{"formula": "zincblende gallium antimonide", "case": "neutral Ga(Sb), 32-atom cell, Ga-rich", "xc": "PET-MAD-S 1.6+D3(BJ) (machine-learned potential)", "defect formation enthalpy ΔHf [eV]": 0.7}